Sc3Mg2SbS8 in R-3m, #166, start: r²SCAN, carriers: holes; G0W0@r²SCAN; mh* (G0W0, lightest direction): 0.28 m_e; hole mass mh at the G_0W_0 level (max. over directions): 2.60 m_e; assured hole density-of-states effective mass (G0W0): 3.03 m_e; G0W0 Fermi surface complexity factor for holes: 11.7; assured Fermi surface complexity factor for holes from G0W0: 10.1
B6Sb in R-3m, #166; Meep, on r²SCAN+rVV10 with the gap of HSE06; zone efficiency of a planar lens at 633 nm: 80 %
NiNb4Zr4 in Cmcm, #63; r²SCAN; shear modulus μ: 31 GPa; E-modulus: 87 GPa
ZrMgN2 in R-3m, #166; HSE06; theoretical electronic band gap: 2.1 eV
TiCsBO4 in F-43m, #216, (110) facet; r²SCAN; ionization potential: 6.7 eV
AlBO3 in C2/c, #15; r²SCAN; density ρ: 3.81 g/cc; ΔE vs. competing phases: 51 meV atom⁻¹; atomization energy per atom: 6.57 eV atom⁻¹
CeTiN2 in R-3m; r²SCAN; V/N: 12 Å3/atom
Ta4Cu2O11 in Ama2, #40; r²SCAN; K0: 198 GPa